First-principles data

| crystal | symmetry | case | functional | remark | result |
|---|---|---|---|---|---|
| tungsten nitride W2N | I41/amd | Cl randomly substituted for N, 12.0 defects per 100 lattice sites, i.e. 36% of the N sublattice | r²SCAN on PBEsol geometries | the lattice partly rebuilt itself on relaxing; a cell changed shape, which a film might not allow; not fully relaxed | rough share of the projected density of states at the Fermi level (on W) 94 %; rough share of the projected density of states at the Fermi level (on N) 4 %; rough share of the projected density of states at the Fermi level (on Cl) 2 % |
| distorted, bare (100) slab of cubic TaN | - | C atom (in C4F2; bonded to 2 C, and to Ta of the surface) of reacted hexafluorobutadiene (split into C4F2 (on N and Ta) and 4 × F (on Ta)), adsorption density 0.65 nm⁻² | PBEsol ΔSCF on r²SCAN+rVV10 geometries | its lab check passed, but had no case like this; the thin slab distorts; the surface is metastable, as it has a lower form; the slab is probably too thin, so it may be 0.4 eV off; other products may be lower | core-level C 1s binding energy (from the Fermi level, calibrated to one measured line) 283.30 eV |